We ran r²SCAN on tetragonal Ti2RuMo in P4/mmm (remark: without LO-TO splitting) and found that its ω_max(Γ) is 331 1/cm.